DFT results

When RuWO5 [Pmma] is calculated with r²SCAN, the electronic density of states near the Fermi level (within about 0.4 eV) is 0.247 states/eV per atom.
When Ga3 Ti4 [Cmmm, no. 65] is calculated with HSE06, the theoretical band gap is 0.0 eV.
When the (110) face of Ga2 Ge1 Te1 [I-42d, no. 122] (d_slab = 4.2 Å) is calculated with HSE06, the surface formation energy is 0.4 J/m2.
When a S_{F} center (4-fold site) in Br2 F3 Tl5 [C2/m, no. 12] (1 of 9 replaced) is calculated with HSE06, the theoretical largest eigenvalue gap in the neighborhood of the Fermi level is 1.093 eV and the theoretical energy gap between occupied and unoccupied states is 0.410 eV.
We ran HLE16 on a thin film exposing the (100) face of As1 Ba1 F1 Mg1 (thickness: approx. 11 Å, indexing: ordered cell) and found that its E_vac − E_VBM is 4.3 eV.
When Hf substituting for V in MgCu2V2O8 [C2/m] (1 in 4) is calculated with BEEF-vdW (remark: not the ground state), the electronic density of states near the Fermi level (within about 0.4 eV) is 0.171 states/eV per atom, the DOS spin polarization near E_F is 59.33 %, the total spin moment m_s of the cell is 2.999 Bohr magnetons and the highest spin moment of any atom is 0.506 Bohr magnetons.
When a neutral Sc-on-In antisite (site 2 of 3) in Sc3In3AlN7 [R3m] (42-atom cell, from the pure elements) is calculated with r2SCAN+SOC, the energy of formation is -4.6 eV.
We ran PBEsol on a Nb_{Si} center in Ba3 O5 Si1 [I4/mcm, no. 140] (1 of 4 replaced) and found that its total spin moment m_s of the cell is 1 Bohr magnetons and its highest spin moment of any atom is 0.165 Bohr magnetons.
We ran MACE-MPA-0 (machine-learned potential) on a Mn_{Ti} center (next to 2 Ge, 2 Mo, 3 Si and 4 Ti) in Ge3 Mo5 Si3 Ti5 [Cm, no. 8] (1 of 10 replaced) and found that its substitutional energy is 1.4 eV.
We ran r²SCAN on the (001) surface of Au3InAl [P21/m] (16.1 Å film) and found that its average nearest-neighbor distance ⟨d_NN⟩ is 2.625 angstrom, its slab thickness d between the centres of the outermost atoms is 14.61 angstrom and its shortest interatomic distance is 2.476 angstrom.
We ran r²SCAN on the (100) face of Fe4 Si2 Zr1 [P42/mnm, no. 136] (d_slab = 10.3 Å) (remark: doubtful) and found that its surface formation energy is 2.3 J/m2.
When As1 Rh1 Zr1 [P-62m, no. 189] is calculated with PET-OMat-S (machine-learned potential), the lowest zone-center optical phonon frequency (negative if imaginary) is 84.85 cm^-1.
We ran HSE06+D3(BJ) on a sheet of ZrSnS2Se2 [Pmn21] (2 layers) and found that its theoretical min. direct gap is 1.479 eV.
We ran r²SCAN on Al1 Mn1 Mo1 W1 [F-43m, no. 216] and found that its electronic density of states near the Fermi level (within about 0.4 eV) is 0.550 states/eV per atom, its DOS spin polarization near E_F is 17.65 % and its highest spin moment of any atom is 3.733 Bohr magnetons.
When a Hg_{Al} center in Al12 V1 [Im-3, no. 204] (1 of 24 replaced) is calculated with r²SCAN, the substitutional energy is 0.8 eV.
We ran r²SCAN on a Se_{N} center in C1 N2 O2 Yb2 [P-3m1, no. 164] (1 of 8 replaced) (remark: doubtful) and found that its electronic density of states near the Fermi level (within about 0.4 eV) is 3.122 states/eV per atom.